| formula | system | functional | remark | ¹⁷O quadrupole coupling constant (C_Q) [MHz] |
|---|---|---|---|---|
| InGaZnO₄ (amorphous, quench rate = 3 K/ps) | O atom (bonded to 1 In, 1 Ga and 1 Zn; 3.76 Å from the defect) at interstitial H (charge -1; as a hydroxyl; nearest metals Zn at 2.3 Å, Zn at 2.5 Å, In at 2.6 Å, In at 2.6 Å and Ga at 3.0 Å) | LAK on r2SCAN geometries | such values missed their lab check; a learned potential made the glass; it may ionize in a larger cell; metals trap two of the electrons, and in HSE06 such forms are almost never as stable as charge +1 | 4.28 |